Simulation summary

compound & system & method & remark & μ of the departing fragment within its integration spheres at 13.3 fs [μB] & μ of the departing fragment within its integration spheres at 25.3 fs [μB] & μ of the departing fragment within its integration spheres at 40.3 fs [μB] & μ of the departing fragment within its integration spheres at 55.3 fs [μB] & μ of the departing fragment within its integration spheres at 73.3 fs [μB] & μ of the departing fragment within its integration spheres at 93.53 fs [μB] \\
\hline
hydroxylated monoclinic HfO2(001), with 7.6 bridging OH per nm², then modified (added HF: 0.9 per nm²) & recoil ejection of HfF from the surface, kick along the outward normal to the group HfF as a whole, which has 6 Hf-O bonds to the surface and whose Hf lies 1.90 Å below the highest atom, 1.06 nm² cell at 0 K, one trajectory after a recoil of 18.02 eV, the departing fragment being the kicked atoms with any ligands that hung on them, less any that have broken away & r2SCAN molecular dynamics & may be off, as the trajectory didn't conserve energy well & 0.00 & 0.00 & 0.00 & 0.00 & 0.00 & 0.00 \\